Computed values

Within DFT (LDA), Cr3MnS4 (P2/m, No. 10) (remark: not the ground state; doubtful: it includes the strain energy of another functional's geometry) is found to have an E_form of -0.5 eV atom⁻¹.